Computed values

With rev-vdW-DF2, we obtain for the reaction TiCpCl3* → TiCpCl2* + Cl* on Si-terminated C49-TiSi2(021) (axes a < c < b) (remark: DFT didn't follow the whole path) a stretched Ti-Cl bond length in the TS geometry (bond breaking) of 2.43 Å, a magnitude of the imaginary vibrational wavenumber at the saddle point, slab kept rigid of 42 1/cm, a net QTAIM charge on the adsorbate in the transition state of -0.68 e and a change in forward activation energy on including zero-point energy of -0.01 eV.
With rev-vdW-DF2, we obtain for TiNCl2* → TiNCl* + Cl* on N/Ti-terminated TiN(100) a stretched Ti-Cl bond length in the TS geometry (bond breaking) of 3.98 Å, a magnitude of the imaginary vibrational wavenumber at the saddle point, slab kept rigid of 53 1/cm, a net QTAIM charge on the adsorbate in the transition state of -0.95 e and a change in forward activation energy on including zero-point energy of -0.02 eV.